Calculated properties

crystal	system	theory	remark	free-surface segregation energy from an interstitial site in bulk CoSi (negative if bound) (solute on the CoSi fracture surface) [eV]
interstitial F at the coincidence interface of B20 CoSi(001) with Ta-terminated WC-type TaN(0001)	one solute atom per 1.54 nm², matched at 8:21 surface cells, rotated by 0°, TaN strained by -0.5% and -1.5%	r2SCAN	not checked against measurements; an idealized interface, with no sites tried inside the TaN; may not be fully relaxed; the host has moments that may be an artifact; the interface was relaxed in a higher electronic state; the conductor would break within itself first	-6.50
interstitial N at the coincidence interface of B20 CoSi(001) with bcc Ta(110)	solute coverage 1 atom per 1.15 nm², 6:15 coincidence cell, 1° rotation, Ta strained 2.7% and -3.2%	r2SCAN	not checked against measurements; an idealized interface, with no sites tried inside the Ta; the host has moments that may be an artifact; the interface was relaxed in a higher electronic state; the conductor would break within itself first	-3.16